Computed values

According to RPBE ΔSCF on r2SCAN+rVV10 geometries, a surface Mo atom (bonded to H and 10 Mo, and to C of the adsorbate; level with the adsorbate-free surface's top heavy atom; one of 2 alike) beside reacted SiMe2(NMe2)2 (split into C5H15N2Si (on Mo) and CH3 (on Mo)) on pristine Mo(110) (coverage 0.89 per nm²) (remark: its lab check passed, but had no case like this; other products may be lower) has a Mo 3d5/2 core-level binding energy (CLBE, Fermi-level reference, aligned to one measured peak) of 227.72 eV and a Mo 3d5/2 BE shift from the substrate signal of -0.18 eV.